Calculated properties

CrTa2Se6 (C2/m, no. 12) by r²SCAN+rVV10 => calculated monolayer bandgap Eg 0.00 eV